DFT results

According to r2SCAN+rVV10, orthorhombic ZnSiN2 (Pna21) has a shear modulus μ of 127 GPa and a Young's modulus (Y) of 320 GPa.

According to HSE06, as a correction to r2SCAN+rVV10, the (100) surface of orthorhombic NbCa₄Li₁₀NaSi₄S₂₀ (I222) (remark: from the mean of two faces 0.3 eV apart) has an ionisation energy (IE) of the most stable crystal face calculated with HSE06 of 6.97 eV and an E_vac − EC (HSE06) of 4.49 eV.

At the r2SCAN level, triclinic germanium arsenide (GeAs) (P1̄) shows a shear modulus μ of 10 GPa and a Young's modulus (Y) of 25 GPa.

At the r2SCAN level, tetragonal Ba₅Ge₃ (I4/mcm) shows a shear modulus μ of 15 GPa and a Young's modulus (Y) of 38 GPa.

At the r2SCAN level, MgZnAlO2(BO3) (P2/m) shows an enthalpy of formation of -2.69 eV per atom.

According to r2SCAN, cubic Ag₂Sb₂O₇ (Fd3̄m) (remark: the magnetic order is undecided) has a largest site-resolved magnetic moment of 0.68 Bohr magnetons, a spontaneous magnetization of 0.14 T, a magnitude of the spin polarization at the Fermi level of 76 % and a lowest energy among non-FM spin configurations, referenced to FM of -2 meV per magnetic atom.

At the HSE06 level, triclinic Mo₈OsMg₂₃O₄₈ (P1) shows a magnetization M of 0.00 μB per atom.

At the r2SCAN level, the (100) surface of In14CrGe6S28 (P-1) shows a specific surface energy of 0.25 J/m2.